| crystal | case | functional | remark | ¹⁷O C_Q [MHz] |
|---|---|---|---|---|
| amorphous InGaZnO4 of low density (4.75 g/cm³) | O atom (bonded to 1 In, 1 Ga and 1 Zn at 1.81 to 2.09 Å), defect-free, quenched sample 6 | HSE06 on r²SCAN geometries | such values missed their lab check; a learned potential made the glass | 4.73 |